DFT results

Compound  Symmetry  Case  Theory  Remark  Surface formation energy [J m-2]  experiment
In2SeS2(211)  #109  -  r2SCAN+rVV10  perhaps lowered by a distortion  0.6  -
Ba5Sn3(112)  #140  -  DFT (r2SCAN)  -  0.5  -
YCu2Si2(112)  #139  -  DFT-PBEsol  -  1.6  -
MoO3(3-1-21)  #148  -  DFT (r2SCAN)  perhaps lowered by a distortion  0.4  -
cubic perovskite YRh3B(210)  -  -  r2SCAN+rVV10  -  2.7  -
MgAlB4(013)  #71  -  DFT (r2SCAN)  -  2.1  -
ScNb3O6  P6322  (0001) surface  DFT (r2SCAN)  may be polar  2.3  -
Ba4SrGe2N6(110)  #9  -  DFT (r2SCAN)  may be polar  0.8  -
LaPtGe2  Immm  (010) surface  DFT (r2SCAN)  -  1.1  -
Rb2Na2Sn2Sb2BrCl(11-20)  #160  -  r2SCAN+rVV10  -  0.5  -
Cd2ZnAlSi2As5Se(010)  #1  -  DFT (r2SCAN)  -  0.6  -
TiO2(11-20)  #162  -  DFT (r2SCAN)  -  0.9  TiO2 (rutile, P42/mnm): mean surface energy 2.2 J/m² (anhydrous surface)
CsLiWO4(101)  #82  -  DFT (r2SCAN)  perhaps lowered by a distortion  0.4  -
In3GaO6(332)  #206  -  DFT (r2SCAN)  -  1.1  -
FeIn(110)  #123  -  DFT (r2SCAN)  -  0.9  -
LiNi2Sn(311)  #225  non-spin-polarized  DFT (r2SCAN)  -  1.4  -